DFT results

PtTe2, 2D sheet by GGA-PBEsol -> electron affinity 4.06 eV
hexagonal Mo3AgS3 (No. 176) by LDA -> cell parameter a 7.825 Å, length of lattice vector c 4.385 Å, ρ_calc 7.027 g cm⁻³, ⟨dNN⟩ 2.493 Å
monoclinic GeSc2Se2Te2 (No. 5) by HSE -> calculated VBM–CBM gap 0.80 eV
cubic AuS (No. 216) by PW91 -> electronic density of states near the Fermi level (within about 0.2 eV) 0.831 states/eV per atom, ⟨vF⟩ 5.164 10⁵ m/s, energy difference ΔE with respect to the wurtzite phase -3.62 meV/atom
cubic Ca3CSe (No. 221) by PET-OMat-S (machine-learned potential) -> bulk modulus 49 GPa
trigonal HgZn2SeTe2 (No. 156), +1.5% biaxial strain in the (10-10) plane by r²SCAN -> frequency of the lowest Γ-point optical mode (negative values denote imaginary frequencies) 26.34 cm⁻¹
KSbO2S (P4mm), +2.25% shear strain between [001] and [110] by GGA-PBE -> calculated VBM–CBM gap 0.00 eV
orthorhombic ordered W0.75Mo0.25Te2 (No. 25), +3% biaxial strain in the (010) plane by GGA-PBE -> directional harmonic mean hole mass ⟨1/mh*⟩⁻¹ 1.036 m0